Calculated properties

Calculations on a Si atom (bonded to 3 Si at 2.33 to 2.34 Å and 1 Ge at 2.37 Å; 2.6 Å from the defect's centre; 8.9 Å into the Si0.75Ge0.25 from the interface) at interstitial H (charge -1; 8.9 Å into the Si0.75Ge0.25 from the interface) in a stack of SiO2/strained-Si0.75Ge0.25(001) (in-plane lattice constant of Si) with PBEsol ΔSCF on HSE06 geometries (remark: atoms' shifts narrowly missed their lab check; one small model of the interface; the alloy is an ordered stand-in; the frozen core made Si's shifts 12% too large in test molecules) yield a Si 2p core-level shift (CLS) referenced to the same atom in the defect-free cell of -0.46 eV, a Si 2p initial-state shift referenced to the same atom without the defect of -0.43 eV and a contribution of final-state screening to the silicon 2p XPS shift compared with the same atom without the defect of -0.03 eV.
With r²SCAN ΔSCF on HSE06 geometries, we obtain for a Si atom (bonded to 1 O at 1.72 Å and 2 Si at 2.40 to 2.42 Å; 2.1 Å from the defect's centre; 0.3 Å into the Si from the interface) at an O vacancy with added 2 H (charge +2; 1.4 Å into the amorphous HfO2 from the interface) in a stack of HfO2/Si(001) stack (remark: atoms' shifts narrowly missed their lab check; one small model of the interface; the passivant doesn't stay bonded at the defect; the frozen core made Si's shifts 12% too large in test molecules) a Si 2p BE shift (zero at the mean line inside defect-free Si) of 1.31 eV.
With HSE06 ΔSCF, we obtain for a Si atom (bonded to 4 O at 1.60 to 1.80 Å; 3.3 Å from the defect's centre; 1.6 Å into the amorphous SiO2 from the interface) at an O vacancy with added H (charge +3; 0.3 Å into the amorphous InGaZnO4 from the interface) in a stack of model 2 of an amorphous SiO2 film on amorphous InGaZnO4 (remark: atoms' shifts narrowly missed their lab check; one small model of the interface; includes a wider rearrangement of the stack; atoms move off their sites; the passivant doesn't stay bonded at the defect; the frozen core made Si's shifts 12% too large in test molecules) a Si 2p core-level shift (CLS) referenced to the same atom in the defect-free cell of 1.63 eV.
Calculations on a Si atom (bonded to 2 O at 1.60 to 1.61 Å, 1 Cl at 2.03 Å and 1 Si at 2.32 Å; bonded to the added Cl; 1.3 Å into the amorphous SiO2 from the interface) at a Si dangling bond (backed by two O and one Si) with added Cl (charge 0; 1.8 Å into the amorphous SiO2 from the interface) in a stack of SiO2/Si(110) stack with PBEsol ΔSCF on HSE06 geometries (remark: atoms' shifts narrowly missed their lab check; one small model of the interface; the frozen core made Si's shifts 12% too large in test molecules) yield a Si 2p core-level shift (CLS) referenced to the same atom in the defect-free cell of 0.57 eV, a Si 2p initial-state shift referenced to the same atom without the defect of 0.61 eV and a contribution of final-state screening to the silicon 2p XPS shift compared with the same atom without the defect of -0.04 eV.
With PBEsol ΔSCF on HSE06 geometries, we obtain for a Si atom (bonded to 3 Ge at 2.36 to 2.38 Å and 1 Si at 2.38 Å; 5.5 Å from the defect's centre; 6.0 Å into the Si0.5Ge0.5 from the Si0.5Ge0.5/SiO2 interface at the channel's upper face) at interstitial H (charge +1; 8.1 Å into the Si0.5Ge0.5 from the Si0.5Ge0.5/SiO2 interface at the channel's lower face) in a stack of HfO2/SiO2 on s-Si0.5Ge0.5(001) (pseudomorphic to Si) (remark: atoms' shifts narrowly missed their lab check; one small model of the interface; the alloy is an ordered stand-in; includes a wider rearrangement of the stack; atoms move off their sites; the frozen core made Si's shifts 12% too large in test molecules) a Si 2p core-level shift (CLS) referenced to the same atom in the defect-free cell of 0.16 eV, a Si 2p initial-state shift referenced to the same atom without the defect of 0.17 eV and a contribution of final-state screening to the silicon 2p XPS shift compared with the same atom without the defect of -0.01 eV.
With HSE06 ΔSCF, we obtain for a Si atom (bonded to 1 O at 1.66 Å, 1 S at 2.13 Å and 2 Si at 2.29 to 2.31 Å; bonded to the added S; 0.8 Å into the Si from the Si/SiO2 interface at the channel's upper face) at a Si dangling bond (backed by two Si and one O) with added SH (charge 0; at the Si/SiO2 interface at the channel's upper face) in a stack of HfO2/SiO2 on Si(001) (remark: atoms' shifts narrowly missed their lab check; one small model of the interface; the frozen core made Si's shifts 12% too large in test molecules) a Si 2p BE shift (zero at the mean line inside defect-free Si) of 1.26 eV.
Calculations on N on C's site next to N on C's site in 4H-SiC [P63mc] (4H polytype, charge 0, on the C site with 4 Si at 1.89 Å and the C site with 4 Si at 1.88 to 1.90 Å, atom: Si with 2 C at 1.84 Å, 1 N at 1.86 Å and 3 Si at 2.40 to 2.58 Å, 1.9 Å from the defect) with PBEsol ΔSCF on r²SCAN geometries (remark: such values missed their lab check; the frozen core may make Si's shifts 10 to 20% too large) yield a Si 2p BE shift referenced to the same crystallographic site in the pristine host of -0.27 eV and a Si 2p BE shift referenced to the mean over Si sites in the pristine host of -0.29 eV.
With PBEsol ΔSCF on HSE06 geometries, we obtain for a Si atom (bonded to 4 N at 1.71 to 1.78 Å; 3.4 Å from the defect's centre; 3.2 Å into the amorphous Si3N4 from the interface at the N face (000-1) of Al0.25Ga0.75N) at an N vacancy (charge +3; 4.0 Å into the amorphous Si3N4 from the interface at the N face (000-1) of Al0.25Ga0.75N) in a stack of Si3N4 on polar-face Al0.25Ga0.75N (remark: atoms' shifts narrowly missed their lab check; one small model of the interface; the frozen core made Si's shifts 12% too large in test molecules) a ΔEB(Si 2p) referenced to the average line position inside the a-Si3N4 layer without the defect of 0.99 eV, an initial-state contribution to the Si 2p core-level shift relative to the mean line position inside defect-free amorphous Si3N4 of 1.11 eV and a final-state shift ΔEFS(Si 2p) vs. the mean line inside a-Si3N4 without the defect of -0.12 eV.
With HSE06 ΔSCF on r²SCAN geometries, we obtain for the N_O–Si_La pair in hexagonal lanthana [#164] (charge -2, on the O site with 6 La at 2.73 Å, atom: Si with 2 O at 1.76 Å, 1 N at 1.81 Å and 4 La at 3.20 to 3.25 Å, part of the defect) (remark: such values missed their lab check; the frozen core may make Si's shifts 10 to 20% too large) a Si 2p core-level shift with respect to Si_La in the +1 charge state of -2.45 eV.
With r²SCAN ΔSCF on HSE06 geometries, we obtain for a Si atom (bonded to 2 O at 1.63 Å and 2 Si at 2.32 to 2.36 Å; bonded to the added O; 1.1 Å into the Si from the interface) at a regular Si-Si bond with added O (charge 0; 0.9 Å into the Si from the interface) in a stack of Si4O5N2/Si(001) stack (remark: atoms' shifts narrowly missed their lab check; one small model of the interface; the frozen core made Si's shifts 12% too large in test molecules) a Si 2p BE shift (zero at the mean line inside defect-free Si) of 1.66 eV.
With PBEsol ΔSCF on HSE06 geometries, we obtain for a Si atom (bonded to 4 O at 1.58 to 1.69 Å; 6.6 Å from the defect's centre; 0.9 Å into the amorphous SiO2 from the interface) at an O vacancy with added H (charge +3; 1.4 Å into the amorphous SiO2 from the interface) in a stack of orthorhombic Hf0.5Zr0.5O2(100)/amorphous SiO2 stack (remark: atoms' shifts narrowly missed their lab check; one small model of the interface; the alloy is an ordered stand-in; includes a wider rearrangement of the stack; atoms move off their sites; the passivant doesn't stay bonded at the defect; the frozen core made Si's shifts 12% too large in test molecules) a ΔEB(Si 2p) referenced to the average line position inside the a-SiO2 layer without the defect of 0.49 eV, an initial-state contribution to the Si 2p core-level shift relative to the mean line position inside defect-free amorphous SiO2 of 0.92 eV and a final-state shift ΔEFS(Si 2p) vs. the mean line inside a-SiO2 without the defect of -0.43 eV.
Calculations on a Si atom (bonded to 2 O at 1.65 to 1.69 Å, 1 N at 1.76 Å and 1 C at 1.90 Å; 1.9 Å from the defect's centre; 2.1 Å into the amorphous SiO2 from the interface at the Si face (0001) of 4H-SiC) at an O vacancy (charge +1; spin moment 1 μB; 2.0 Å into the amorphous SiO2 from the interface at the Si face (0001) of 4H-SiC) in a stack of nitrided SiO2 on the polar faces of 4H-SiC with PBEsol ΔSCF on HSE06 geometries (remark: atoms' shifts narrowly missed their lab check; one small model of the interface; the mean of any spin-split line; atoms move off their sites; the carrier is trapped on other atoms nearby; the frozen core made Si's shifts 12% too large in test molecules; includes this model's interface dipole) yield a Si 2p core-level shift (CLS) referenced to the average binding energy inside the 4H-SiC with the defect absent of 1.62 eV.
With HSE06 ΔSCF, we obtain for a Si atom (bonded to 1 H at 1.57 Å, 2 Si at 2.33 to 2.34 Å and 1 Ge at 2.36 Å; bonded to the added H; 8.8 Å into the Si0.5Ge0.5 from the other interface) at interstitial H (charge +1; 8.3 Å into the Si0.5Ge0.5 from the interface) in a stack of SiO2/strained-Si0.5Ge0.5(001) (in-plane lattice constant of Si) (remark: atoms' shifts narrowly missed their lab check; one small model of the interface; the alloy is an ordered stand-in; the frozen core made Si's shifts 12% too large in test molecules) a Si 2p XPS chemical shift relative to the average binding energy inside defect-free Si0.5Ge0.5 of 0.88 eV.